r2SCAN run on YCu₂Ga₂ [I4/mmm, No. 139], Sr_Y defect, site fraction 1/5 (remark: doubtful: the average over energy may be far from the value at the Fermi level itself, and can even change the other way) finished: D(E) averaged from about 0.4 eV below to about 0.4 eV above EF = 0.462 states/eV per atom
LDA (VWN) run on Ta₂MoOs [Fm3̄m, No. 225] finished: D(E) averaged from about 0.4 eV below to about 0.4 eV above EF = 0.334 states/eV per atom